Relaxed structures from a DFT study of an O vacancy holding one H in amorphous In-Sn-Zn oxide (In:Sn:Zn = 1:1:1)

They can include metastable forms and reference structures, such as a clean host or a free molecule. Learned potentials proposed many of the starting structures, and made any amorphous part.

A periodic cell (HIn20O89Sn20Zn20, charge +1), relaxed in r2SCAN:
150
Lattice="12.4666 0 0 0 12.4666 0 0 0 12.4666" pbc="T T T"
Sn 5.58 3.145 0.151
O 4.354 9.33 0.18
O 7.148 9.664 0.283
O 12.124 10.795 0.304
Sn 10.124 10.985 0.277
O 11.387 5.355 0.363
Zn 1.002 5.628 0.437
O 8.952 6.69 0.655
Sn 10.939 7.372 0.79
Zn 1.247 11.741 0.835
O 5.658 12.085 0.801
O 4.079 2.028 1.036
In 8.799 1.55 1.089
Zn 2.222 2.6 1.129
O 0.575 7.615 1.07
O 10.516 2.73 1.181
O 8.588 11.839 1.241
O 5.328 4.786 1.292
Zn 7.947 8.213 1.274
O 10.1 9.199 1.373
O 0.897 1.129 1.51
O 6.762 2.119 1.496
O 1.803 4.432 1.729
Zn 3.577 5.515 1.718
O 1.973 10.282 2.04
Sn 6.816 10.827 1.961
In 10.332 4.574 2.11
Zn 6.908 5.439 2.103
O 3.131 7.508 2.148
Sn 5.263 0.988 2.398
O 6.598 7.236 2.5
Zn 4.885 8.212 2.468
O 8.292 4.31 2.582
O 10.686 6.613 2.698
Sn 1.401 8.352 2.819
O 4.99 10.091 2.799
O 3.509 0.327 3.033
O 7.885 9.472 2.984
O 8.867 1.37 3.242
Zn 9.863 9.688 3.3
O 11.925 3.975 3.407
O 11.593 12.111 3.401
Sn 3.249 10.926 3.514
O 6.478 12.175 3.533
In 0.721 1.062 3.621
Sn 1.358 4.635 3.71
O 12.129 9.006 3.712
O 5.428 2.5 3.773
O 3.4 4.94 3.843
O 0.859 6.6 3.799
O 2.097 2.671 3.972
In 7.616 2.882 3.988
In 7.307 7.968 4.401
O 2.464 9.209 4.429
Sn 10.078 0.484 4.531
Sn 11.423 7.189 4.507
O 5.102 7.865 4.619
Zn 12.35 10.757 4.623
O 1.634 11.876 4.723
O 9.646 8.209 4.803
O 9.626 11.004 4.751
Sn 3.896 3.103 4.86
O 11.725 1.666 5.078
O 9.404 3.38 5.068
Zn 4.24 6.171 5.067
Sn 11.343 3.667 5.331
Zn 6.324 11.301 5.346
O 4.224 10.965 5.447
O 10.711 5.638 5.582
O 0.793 4.399 5.727
Sn 3.938 8.971 5.793
O 7.264 6.465 5.929
O 7.007 3.072 6.01
O 7.236 9.471 5.964
O 4.63 4.555 6.078
O 9.07 0.916 6.256
O 12.418 7.389 6.31
O 3.634 1.827 6.392
In 9.438 9.655 6.358
In 2.62 0.01 6.477
O 3.273 7.188 6.471
O 11.891 10.277 6.481
Zn 9.132 6.089 6.567
Sn 8.853 2.848 6.978
Sn 6.364 4.708 7.122
O 10.886 3.316 7.307
H 2.088 9.756 7.272
O 6.421 11.884 7.292
In 0.507 5.552 7.432
Sn 0.639 8.817 7.422
In 6.904 8.039 7.586
O 4.772 9.079 7.645
O 8.322 4.697 7.706
O 9.071 7.85 7.712
Zn 8.213 0.027 7.799
O 0.945 0.478 7.77
O 9.421 10.896 8.021
Zn 4.193 2.429 8.147
O 5.701 6.402 8.15
In 11.528 11.406 8.249
O 3.515 11.701 8.255
In 12.214 2.168 8.423
Sn 3.72 7.006 8.447
O 1.635 7.212 8.418
O 5.719 3.409 8.522
O 1.057 3.76 8.594
Sn 5.335 10.833 8.564
O 8.302 1.935 8.731
O 10.758 0.737 8.857
O 11.733 9.073 8.858
O 11.726 6.056 8.994
O 3.431 5.213 9.343
O 6.907 9.43 9.261
In 10.29 7.529 9.38
O 2.972 1.902 9.57
In 2.073 12.388 9.641
Zn 8.569 10.405 9.764
Zn 6.868 2.756 9.943
O 0.35 11.363 9.882
O 9.419 5.782 10.223
Zn 0.798 6.996 10.217
O 4.213 7.785 10.196
Sn 9.526 1.3 10.345
Sn 2.208 3.808 10.279
O 8.12 12.22 10.295
O 11.18 2.743 10.491
O 5.263 11.089 10.544
In 11.225 4.82 10.703
O 1.534 8.671 10.85
O 0.884 5.208 10.993
In 12.23 9.697 10.971
O 10.022 10.093 10.969
In 4.698 5.731 11.073
O 5.622 1.658 11.157
O 6.516 4.327 11.227
In 5.843 8.952 11.187
O 11.342 7.704 11.279
Zn 6.572 12.454 11.41
Zn 3.649 1.489 11.463
O 3.847 3.725 11.511
O 8.342 2.307 11.57
In 7.946 5.78 11.557
O 6.324 6.993 11.65
O 1.384 2.538 11.719
O 2.632 12.234 11.756
O 10.466 0.467 12.032
O 3.063 6.15 12.35
Zn 4.117 11.168 12.312
In 11.983 1.932 12.448
In 2.732 8.16 12.392

A periodic cell (HIn20O89Sn20Zn20, charge +1), relaxed in HSE06:
150
Lattice="12.4666 0 0 0 12.4666 0 0 0 12.4666" pbc="T T T"
In 11.967 1.947 0.002
O 4.312 9.354 0.101
Sn 5.58 3.148 0.155
O 7.109 9.647 0.282
O 12.133 10.81 0.257
Sn 10.142 10.989 0.27
O 11.364 5.364 0.374
Zn 0.981 5.636 0.461
O 8.936 6.705 0.653
Sn 10.922 7.38 0.797
Zn 1.247 11.74 0.84
O 5.672 12.097 0.783
O 4.085 2.034 1.034
In 8.793 1.537 1.102
Zn 2.218 2.597 1.135
O 0.558 7.614 1.095
O 10.495 2.735 1.192
O 8.593 11.827 1.214
O 5.326 4.773 1.305
Zn 7.917 8.21 1.284
O 10.12 9.219 1.376
O 0.882 1.131 1.524
O 6.758 2.122 1.493
O 1.801 4.438 1.746
Zn 3.569 5.507 1.709
Sn 6.803 10.823 1.937
In 10.328 4.579 2.122
Zn 6.897 5.423 2.133
O 3.121 7.519 2.145
O 1.959 10.281 2.064
Sn 5.268 0.985 2.383
O 6.599 7.223 2.531
Zn 4.877 8.198 2.528
O 8.297 4.31 2.615
O 10.684 6.62 2.698
Sn 1.398 8.351 2.831
O 4.975 10.089 2.755
O 3.523 0.304 2.996
O 7.867 9.476 2.978
O 8.865 1.349 3.258
Zn 9.842 9.695 3.305
O 11.924 3.995 3.412
O 11.604 12.111 3.44
Sn 3.26 10.921 3.509
O 6.468 12.161 3.5
In 0.723 1.059 3.63
Sn 1.355 4.636 3.722
O 12.148 8.995 3.735
O 5.429 2.476 3.78
O 0.858 6.597 3.804
O 3.386 4.936 3.865
O 2.095 2.674 3.984
In 7.632 2.87 3.998
In 7.308 7.973 4.408
O 2.48 9.21 4.428
Sn 10.086 0.486 4.547
Sn 11.426 7.188 4.506
O 5.097 7.874 4.633
Zn 12.371 10.752 4.642
O 1.662 11.896 4.732
Sn 3.903 3.104 4.847
O 9.656 8.217 4.81
O 9.638 11.009 4.77
O 11.723 1.683 5.056
O 9.417 3.363 5.072
Zn 4.236 6.17 5.087
Sn 11.343 3.673 5.325
Zn 6.317 11.303 5.336
O 4.239 10.951 5.421
O 10.7 5.637 5.555
O 0.775 4.408 5.732
Sn 3.935 8.979 5.799
O 7.262 6.473 5.919
O 7.034 3.072 6.006
O 7.245 9.459 5.964
O 4.664 4.542 6.055
O 9.103 0.923 6.277
O 12.404 7.376 6.32
O 3.631 1.851 6.386
In 9.421 9.653 6.359
In 2.612 0.048 6.481
Zn 9.126 6.103 6.548
O 3.283 7.202 6.484
O 11.933 10.282 6.507
Sn 8.869 2.852 6.978
Sn 6.38 4.703 7.11
O 10.897 3.308 7.295
H 2.087 9.706 7.294
O 6.437 11.878 7.287
In 0.493 5.539 7.443
Sn 0.628 8.794 7.434
In 6.896 8.038 7.586
O 4.788 9.105 7.624
O 8.328 4.698 7.681
O 9.057 7.849 7.725
Zn 8.222 0.039 7.822
O 0.959 0.52 7.78
O 9.444 10.892 8.009
O 5.692 6.397 8.107
Zn 4.185 2.46 8.151
In 11.531 11.405 8.243
O 3.523 11.721 8.23
In 12.213 2.18 8.428
Sn 3.713 6.967 8.438
O 1.633 7.174 8.408
O 5.739 3.413 8.507
Sn 5.337 10.841 8.539
O 1.045 3.765 8.622
O 8.345 1.97 8.741
O 10.807 0.728 8.908
O 11.722 9.016 8.857
O 11.72 6.027 9.01
O 3.43 5.191 9.35
O 6.901 9.425 9.256
In 10.289 7.494 9.371
O 2.96 1.919 9.575
In 2.082 12.389 9.624
Zn 8.572 10.404 9.751
O 0.42 11.263 9.791
Zn 6.882 2.78 9.945
O 9.416 5.774 10.242
Zn 0.795 6.976 10.21
O 4.216 7.764 10.154
O 8.129 12.236 10.234
Sn 2.193 3.808 10.301
Sn 9.54 1.302 10.355
O 11.163 2.757 10.516
O 5.28 11.109 10.505
In 11.218 4.821 10.728
O 1.505 8.63 10.884
O 0.877 5.202 11.017
In 12.22 9.679 10.951
O 10.026 10.121 10.966
In 4.685 5.733 11.074
O 5.623 1.682 11.155
In 5.819 8.954 11.163
O 6.529 4.335 11.257
O 11.3 7.711 11.293
Zn 6.587 0.016 11.372
Zn 3.654 1.507 11.452
O 3.842 3.734 11.518
O 8.333 2.252 11.584
In 7.935 5.812 11.552
O 6.307 6.997 11.613
O 1.361 2.553 11.737
O 2.631 12.253 11.726
O 10.48 0.472 12.035
Zn 4.133 11.197 12.273
O 3.072 6.164 12.351
In 2.715 8.16 12.415

A periodic cell (HIn20O89Sn20Zn20, net moment 1 μB), relaxed in r2SCAN:
150
Lattice="12.4666 0 0 0 12.4666 0 0 0 12.4666" pbc="T T T"
In 11.927 1.985 0
In 2.616 8.223 0.05
Sn 5.585 3.108 0.101
O 4.409 9.179 0.236
O 11.401 5.375 0.337
O 12.161 10.797 0.316
Sn 10.165 11.007 0.307
Zn 1.004 5.579 0.372
O 7.214 9.646 0.397
O 8.951 6.701 0.597
Sn 10.955 7.39 0.756
Zn 1.29 11.754 0.816
O 5.69 12.071 0.775
O 4.069 1.997 0.972
In 8.777 1.531 1.076
Zn 2.222 2.614 1.063
O 0.593 7.654 1.077
O 10.453 2.768 1.188
O 5.289 4.773 1.225
O 8.637 11.832 1.305
Zn 8.041 8.21 1.396
O 10.11 9.203 1.388
O 0.887 1.138 1.485
O 6.748 2.119 1.473
O 1.801 4.444 1.712
Zn 3.555 5.535 1.712
O 2.006 10.25 2.027
Sn 6.85 10.866 2.008
In 10.273 4.624 2.07
Zn 6.837 5.46 2.075
O 3.132 7.506 2.201
Zn 4.909 8.293 2.277
Sn 5.232 0.994 2.36
O 6.595 7.261 2.501
O 8.24 4.356 2.584
O 10.665 6.649 2.656
O 4.985 10.144 2.775
Sn 1.405 8.36 2.871
O 3.463 0.325 2.956
O 7.882 9.502 3.057
O 8.86 1.375 3.237
Zn 9.871 9.712 3.31
O 11.883 4.029 3.354
O 11.594 12.11 3.378
Sn 3.244 10.942 3.532
O 6.456 12.242 3.512
In 0.735 1.064 3.58
O 5.409 2.562 3.684
Sn 1.323 4.65 3.682
O 12.123 9.025 3.723
O 3.364 4.971 3.808
O 0.824 6.612 3.794
In 7.588 2.876 3.945
O 2.069 2.699 3.968
Sn 10.093 0.499 4.512
Sn 11.386 7.204 4.479
In 7.253 8.009 4.454
O 2.453 9.231 4.462
O 5.096 7.93 4.572
Zn 12.349 10.782 4.628
O 1.622 11.905 4.723
Sn 3.883 3.144 4.802
O 9.623 8.225 4.767
O 9.637 11.023 4.754
O 11.726 1.716 4.991
Zn 4.273 6.223 4.962
O 9.348 3.388 5.058
Sn 11.302 3.691 5.27
O 4.207 10.993 5.431
Zn 6.238 11.478 5.397
O 10.655 5.643 5.506
O 0.745 4.423 5.691
Sn 3.978 9.007 5.796
O 4.711 4.61 5.945
O 7.213 6.462 5.935
O 6.975 2.937 6.006
O 7.219 9.499 6.055
O 3.871 1.697 6.169
O 9.252 0.918 6.308
O 12.366 7.381 6.292
In 9.41 9.657 6.342
O 3.296 7.185 6.41
In 2.581 0.112 6.491
Zn 9.099 6.106 6.521
O 11.857 10.287 6.471
Sn 8.874 2.825 6.976
O 6.417 12.449 7.017
Zn 5.636 1.71 7.139
Sn 6.353 4.729 7.107
H 2.04 9.719 7.205
O 10.879 3.379 7.266
In 0.44 5.55 7.415
Sn 0.585 8.81 7.397
O 8.312 4.678 7.64
O 9.128 7.83 7.605
O 4.804 9.082 7.645
O 0.823 0.552 7.697
In 6.928 8.112 7.721
Zn 8.171 12.449 7.737
O 9.369 10.891 8.022
O 5.717 6.386 8.193
In 11.465 11.45 8.205
O 5.703 3.257 8.325
O 3.258 11.693 8.283
In 12.15 2.222 8.42
Sn 3.731 6.926 8.36
O 1.641 7.206 8.376
O 1.02 3.798 8.569
O 8.28 1.949 8.731
O 10.723 0.767 8.876
O 11.715 9.085 8.853
O 11.686 6.117 8.975
Sn 3.974 10.067 9.27
O 3.437 5.273 9.419
In 10.204 7.574 9.376
In 1.878 0.066 9.655
O 2.82 1.87 9.715
O 7.42 8.828 9.652
Zn 6.761 2.751 9.849
Zn 8.568 10.37 9.799
O 0.245 11.405 9.867
O 4.202 8.071 9.981
Sn 2.204 3.753 10.231
O 9.393 5.796 10.207
Zn 0.813 7.027 10.181
Sn 9.475 1.303 10.348
O 8.12 12.184 10.296
O 11.124 2.784 10.474
O 5.307 10.836 10.585
In 11.226 4.859 10.666
O 1.568 8.723 10.837
O 0.897 5.233 10.923
In 12.222 9.72 10.954
O 10.068 10.136 11.002
O 5.613 1.62 11.11
In 4.632 5.663 11.148
O 6.497 4.294 11.158
O 11.358 7.718 11.254
In 6.052 8.891 11.298
Zn 6.505 12.385 11.282
Zn 3.674 1.38 11.421
O 3.809 3.723 11.529
In 7.891 5.808 11.503
O 8.302 2.284 11.589
O 6.183 6.894 11.743
O 1.268 2.67 11.776
O 2.674 12.117 11.788
O 10.451 0.492 12.051
O 3.013 6.226 12.344
Zn 4.172 11.06 12.417

A periodic cell (HIn20O89Sn20Zn20, net moment 1 μB), relaxed in HSE06:
150
Lattice="12.4666 0 0 0 12.4666 0 0 0 12.4666" pbc="T T T"
In 11.914 1.988 0.021
Sn 5.598 3.106 0.085
In 2.594 8.222 0.068
O 4.352 9.213 0.173
O 12.179 10.803 0.273
Sn 10.197 11.013 0.335
O 11.387 5.377 0.358
Zn 0.993 5.595 0.402
O 7.175 9.632 0.415
O 8.938 6.716 0.608
Sn 10.944 7.393 0.774
Zn 1.296 11.754 0.812
O 5.701 12.079 0.76
O 4.07 2.017 0.95
In 8.775 1.518 1.102
Zn 2.209 2.612 1.072
O 0.587 7.648 1.113
O 10.445 2.76 1.21
O 5.293 4.775 1.198
O 8.643 11.816 1.307
Zn 8.024 8.216 1.414
O 10.127 9.216 1.413
O 0.871 1.136 1.501
O 6.742 2.124 1.452
O 1.798 4.446 1.731
Zn 3.551 5.529 1.722
Sn 6.831 10.856 2.001
In 10.282 4.618 2.087
Zn 6.833 5.434 2.099
O 1.986 10.249 2.052
O 3.133 7.519 2.203
Sn 5.223 1.012 2.313
Zn 4.909 8.28 2.381
O 6.598 7.239 2.504
O 8.252 4.332 2.577
O 10.68 6.639 2.664
O 4.971 10.158 2.747
O 3.477 0.316 2.915
Sn 1.423 8.357 2.898
O 7.845 9.496 3.079
O 8.847 1.357 3.267
Zn 9.824 9.707 3.338
O 11.888 4.029 3.368
O 11.576 12.106 3.406
Sn 3.235 10.954 3.517
O 6.441 12.283 3.457
In 0.708 1.065 3.582
O 5.408 2.555 3.672
Sn 1.322 4.643 3.696
O 3.356 4.976 3.818
O 0.842 6.602 3.808
O 12.166 9.005 3.758
O 2.066 2.697 3.976
In 7.608 2.891 3.957
Sn 10.083 0.485 4.536
Sn 11.411 7.193 4.486
In 7.271 7.92 4.466
O 2.511 9.242 4.47
O 5.113 7.917 4.57
Zn 12.343 10.772 4.644
O 1.625 11.932 4.717
Sn 3.885 3.145 4.778
O 9.657 8.204 4.773
O 9.659 11.007 4.804
O 11.71 1.714 4.976
Zn 4.243 6.225 5.012
O 9.362 3.379 5.072
Sn 11.308 3.681 5.277
Zn 6.08 11.822 5.318
O 4.217 11.037 5.378
O 10.687 5.632 5.508
O 0.743 4.411 5.699
O 7.251 6.172 5.67
Sn 4.069 9.06 5.783
O 6.987 2.925 5.991
O 4.668 4.582 5.96
O 3.872 1.692 6.132
O 7.286 9.284 6.101
O 9.266 0.921 6.332
O 12.374 7.372 6.305
O 3.344 7.281 6.441
In 9.391 9.599 6.359
In 2.521 0.176 6.487
Zn 9.076 6.07 6.468
O 11.906 10.283 6.501
O 6.418 0.045 7.016
Sn 8.878 2.828 6.983
Sn 6.384 4.742 7.013
Zn 5.603 1.768 7.171
O 10.885 3.356 7.262
H 2.042 9.683 7.313
In 0.424 5.533 7.417
Sn 0.586 8.787 7.426
O 8.312 4.664 7.637
O 9.086 7.753 7.629
O 4.905 9.255 7.591
O 0.799 0.595 7.701
In 6.916 8.177 7.836
Zn 8.173 12.451 7.761
O 5.723 6.438 8.037
O 9.382 10.869 8.008
In 11.462 11.464 8.174
O 3.254 11.758 8.235
O 5.736 3.327 8.303
Sn 3.726 6.899 8.358
O 1.64 7.136 8.359
In 12.138 2.239 8.453
O 1.016 3.8 8.591
O 8.316 1.978 8.748
O 10.764 0.748 8.943
O 11.69 8.99 8.854
O 11.689 6.053 8.999
Sn 4.002 10.124 9.197
O 3.461 5.277 9.444
In 10.213 7.491 9.353
In 1.874 0.045 9.643
O 2.758 1.873 9.724
O 7.43 8.858 9.72
O 0.315 11.277 9.749
Zn 6.784 2.808 9.829
Zn 8.612 10.377 9.818
O 4.212 8.126 9.866
O 9.392 5.763 10.242
Zn 0.812 6.995 10.168
O 8.118 12.203 10.222
Sn 2.184 3.756 10.251
Sn 9.48 1.297 10.366
O 11.111 2.787 10.501
O 5.311 10.864 10.551
In 11.223 4.848 10.712
O 1.524 8.663 10.869
In 12.199 9.688 10.93
O 0.895 5.221 10.955
O 10.084 10.178 11.033
O 5.613 1.649 11.082
O 6.525 4.303 11.186
In 4.621 5.643 11.185
Zn 6.51 12.415 11.232
O 11.301 7.713 11.278
In 6.01 8.921 11.307
Zn 3.672 1.407 11.394
O 3.804 3.713 11.515
In 7.883 5.854 11.509
O 8.3 2.226 11.618
O 6.161 6.91 11.65
O 1.244 2.681 11.799
O 2.66 12.146 11.768
O 10.463 0.491 12.068
O 3.018 6.235 12.359
Zn 4.173 11.093 12.372

A periodic cell (HIn20O89Sn20Zn20, charge -1), relaxed in r2SCAN:
150
Lattice="12.4666 0 0 0 12.4666 0 0 0 12.4666" pbc="T T T"
Sn 5.58 3.16 0.129
O 4.319 9.377 0.051
O 7.161 9.649 0.261
O 12.16 10.808 0.292
Sn 10.17 11.011 0.328
O 11.381 5.377 0.378
Zn 0.998 5.636 0.435
O 8.943 6.699 0.712
Sn 10.94 7.402 0.824
Zn 1.29 11.753 0.792
O 5.698 12.123 0.751
O 4.098 2.046 1.023
In 8.815 1.573 1.077
Zn 2.24 2.609 1.143
O 0.59 7.616 1.077
O 10.522 2.769 1.175
O 8.605 11.858 1.242
O 5.324 4.798 1.28
Zn 7.864 8.179 1.297
O 10.142 9.233 1.42
O 0.901 1.136 1.512
O 6.777 2.154 1.477
O 1.821 4.453 1.732
Zn 3.578 5.542 1.695
O 2.016 10.273 1.945
Sn 6.833 10.833 1.91
In 10.34 4.607 2.126
Zn 6.885 5.419 2.145
O 3.152 7.503 2.122
Sn 5.285 1.002 2.371
O 8.298 4.317 2.581
O 6.559 7.197 2.583
Zn 4.859 8.19 2.638
O 5.015 10.089 2.64
O 10.733 6.633 2.73
Sn 1.423 8.367 2.81
O 3.504 0.319 2.896
O 7.854 9.441 2.947
O 8.908 1.411 3.228
Zn 9.819 9.712 3.317
O 11.949 3.99 3.39
Sn 3.318 10.923 3.418
O 11.589 12.08 3.421
O 6.52 12.199 3.454
In 0.742 1.048 3.621
Sn 1.378 4.66 3.716
O 12.175 9.025 3.72
O 5.431 2.51 3.764
O 0.894 6.625 3.834
O 2.123 2.688 3.944
O 3.416 4.987 3.866
In 7.63 2.883 3.984
O 2.559 9.218 4.294
In 7.298 7.997 4.439
Sn 10.08 0.466 4.521
Sn 11.462 7.238 4.562
O 5.078 7.996 4.716
Zn 12.425 10.755 4.654
O 9.396 11.064 4.683
O 1.679 11.869 4.658
O 9.663 8.238 4.792
Sn 3.908 3.13 4.869
O 11.733 1.675 5.045
O 9.411 3.419 5.057
Zn 4.223 6.264 5.105
Sn 11.357 3.675 5.307
O 4.408 11.084 5.252
Zn 6.433 11.297 5.305
O 10.731 5.644 5.583
O 0.8 4.4 5.722
O 7.256 6.444 5.903
Sn 3.848 9.146 5.9
O 7.022 3.082 5.995
O 7.303 9.496 5.97
O 4.634 4.595 6.076
O 9.105 0.954 6.248
O 3.637 1.812 6.362
O 12.364 7.447 6.397
In 9.498 9.706 6.353
O 11.651 10.375 6.393
In 2.751 12.348 6.432
Zn 9.136 6.118 6.549
O 3.28 7.264 6.507
H 2.633 10.186 6.696
Sn 8.877 2.872 6.968
Sn 6.376 4.717 7.11
O 10.918 3.311 7.285
O 6.493 11.928 7.269
In 0.434 5.571 7.422
Sn 0.721 8.888 7.543
In 6.894 8.068 7.583
O 1.016 0.439 7.717
O 8.338 4.708 7.694
O 9.039 7.834 7.682
O 4.928 9.146 7.652
Zn 8.27 0.054 7.799
Zn 4.204 2.38 8.133
O 5.715 6.392 8.14
O 9.402 10.922 8.051
In 11.548 11.375 8.238
O 3.677 11.859 8.304
In 12.273 2.129 8.35
Sn 3.701 6.918 8.44
O 5.747 3.365 8.478
O 1.647 7.006 8.475
O 1.034 3.761 8.593
Sn 5.443 10.883 8.568
O 8.35 1.969 8.729
O 10.803 0.742 8.844
O 11.575 9.097 8.892
O 11.668 6.045 9.02
O 3.511 5.119 9.343
O 6.975 9.423 9.31
In 10.238 7.53 9.379
O 2.957 1.925 9.563
In 2.09 12.371 9.594
Zn 8.612 10.422 9.796
Zn 6.894 2.776 9.925
O 0.326 11.427 9.923
Zn 0.765 6.977 10.229
O 4.237 7.74 10.156
Sn 9.57 1.322 10.339
Sn 2.201 3.808 10.268
O 9.379 5.785 10.253
O 8.16 12.257 10.292
O 11.184 2.751 10.508
O 5.343 11.126 10.542
In 11.197 4.825 10.719
O 1.495 8.659 10.84
In 12.192 9.703 10.939
O 0.866 5.184 11.003
O 10.013 10.12 11.043
O 5.627 1.687 11.13
In 4.691 5.744 11.088
O 6.516 4.347 11.211
In 5.851 8.954 11.159
O 11.311 7.704 11.315
Zn 6.615 0.034 11.396
Zn 3.646 1.513 11.441
O 3.832 3.737 11.541
O 8.356 2.322 11.556
In 7.931 5.802 11.607
O 1.399 2.547 11.736
O 6.303 7.005 11.728
O 2.649 12.259 11.72
O 10.48 0.496 12.058
O 3.035 6.179 12.325
Zn 4.157 11.219 12.265
In 2.705 8.198 12.398
In 11.997 1.956 12.454

A periodic cell (HIn20O89Sn20Zn20, charge -1), relaxed in HSE06:
150
Lattice="12.4666 0 0 0 12.4666 0 0 0 12.4666" pbc="T T T"
In 11.975 1.98 0.019
Sn 5.577 3.165 0.135
O 12.173 10.821 0.247
O 7.121 9.633 0.259
Sn 10.193 11.015 0.315
O 11.36 5.389 0.388
Zn 0.981 5.645 0.454
O 8.925 6.718 0.703
O 5.72 12.14 0.732
Sn 10.923 7.415 0.827
Zn 1.297 11.758 0.791
O 4.101 2.05 1.023
In 8.806 1.552 1.096
O 0.577 7.623 1.102
Zn 2.235 2.608 1.15
O 10.491 2.772 1.204
O 8.613 11.84 1.216
O 5.316 4.788 1.293
Zn 7.82 8.17 1.303
O 10.169 9.259 1.421
O 0.886 1.14 1.532
O 6.771 2.165 1.483
O 1.82 4.46 1.749
Zn 3.568 5.542 1.687
Sn 6.823 10.833 1.885
O 2.006 10.267 1.961
In 10.331 4.62 2.136
O 3.142 7.512 2.128
Zn 6.866 5.409 2.171
Sn 5.29 1 2.359
O 8.299 4.334 2.626
O 6.551 7.192 2.608
O 4.997 10.092 2.593
O 10.728 6.647 2.72
Zn 4.847 8.195 2.675
Sn 1.42 8.365 2.83
O 3.52 0.299 2.867
O 7.833 9.445 2.938
O 8.889 1.381 3.247
Zn 9.789 9.728 3.316
O 11.95 4.007 3.385
Sn 3.324 10.918 3.411
O 6.509 12.185 3.423
O 11.593 12.093 3.467
In 0.744 1.047 3.636
Sn 1.375 4.662 3.727
O 5.428 2.49 3.771
O 0.885 6.62 3.839
O 12.199 9.015 3.757
O 3.399 4.984 3.894
O 2.12 2.695 3.962
In 7.637 2.875 3.986
O 2.577 9.221 4.293
In 7.292 8.008 4.443
Sn 10.082 0.48 4.546
Sn 11.453 7.235 4.556
O 5.073 8.012 4.729
Zn 12.436 10.759 4.677
O 9.397 11.082 4.694
O 1.701 11.883 4.662
O 9.671 8.255 4.791
Sn 3.913 3.133 4.859
O 11.739 1.694 5.043
O 9.427 3.36 5.054
Zn 4.228 6.268 5.123
O 4.415 11.082 5.233
Sn 11.349 3.687 5.287
Zn 6.435 11.296 5.303
O 10.674 5.633 5.5
O 0.773 4.41 5.725
O 7.251 6.457 5.89
Sn 3.847 9.158 5.911
O 7.05 3.082 5.99
O 7.318 9.49 5.967
O 4.667 4.584 6.055
O 9.149 0.951 6.293
In 9.496 9.715 6.347
O 3.645 1.831 6.357
O 12.308 7.393 6.415
O 11.642 10.38 6.411
In 2.781 12.364 6.422
Zn 9.127 6.14 6.526
O 3.298 7.28 6.521
H 2.656 10.203 6.703
Sn 8.895 2.874 6.968
Sn 6.395 4.711 7.095
O 10.936 3.319 7.267
O 6.512 11.925 7.274
In 0.424 5.537 7.446
Sn 0.703 8.849 7.519
In 6.891 8.069 7.58
O 4.963 9.177 7.626
O 1.064 0.46 7.697
O 8.349 4.71 7.661
O 9.03 7.833 7.693
Zn 8.275 0.065 7.846
Zn 4.199 2.413 8.139
O 5.712 6.382 8.097
O 9.411 10.911 8.051
In 12.303 2.104 8.256
In 11.525 11.348 8.257
O 3.692 11.866 8.292
Sn 3.699 6.86 8.428
O 5.772 3.369 8.462
O 1.656 6.944 8.46
O 1.013 3.739 8.62
Sn 5.451 10.89 8.555
O 8.402 2.016 8.749
O 10.878 0.746 8.899
O 11.576 9.059 8.892
O 11.667 6.021 9.041
O 3.508 5.08 9.348
O 6.971 9.405 9.317
In 10.247 7.505 9.365
O 2.951 1.936 9.57
In 2.104 12.373 9.573
Zn 8.605 10.415 9.795
O 0.393 11.338 9.843
Zn 6.906 2.799 9.929
O 4.252 7.702 10.107
Zn 0.785 6.952 10.215
O 8.178 12.277 10.216
Sn 2.181 3.795 10.29
O 9.373 5.794 10.265
Sn 9.596 1.333 10.352
O 5.378 11.147 10.514
O 11.131 2.779 10.589
In 11.186 4.833 10.744
O 1.477 8.616 10.867
In 12.195 9.68 10.924
O 0.86 5.172 11.023
O 10.025 10.15 11.032
O 5.62 1.713 11.128
In 4.668 5.744 11.095
In 5.827 8.947 11.137
O 6.532 4.352 11.242
O 11.273 7.715 11.329
Zn 6.647 0.08 11.361
Zn 3.648 1.524 11.439
O 8.323 2.229 11.58
O 3.822 3.75 11.556
In 7.916 5.842 11.593
O 6.276 7.005 11.716
O 2.655 12.269 11.693
O 1.378 2.552 11.756
O 10.496 0.498 12.068
Zn 4.188 11.245 12.228
O 3.032 6.201 12.328
In 2.675 8.207 12.437
O 4.272 9.393 12.435
